Calculated properties

At the r2SCAN+rVV10 level, NaSnN (P63mc) shows a rms displacement along one axis at 298 K (Na) of 0.114 Å, a rms displacement along one axis at 298 K (Sn) of 0.079 Å and a rms displacement along one axis at 298 K (N) of 0.087 Å.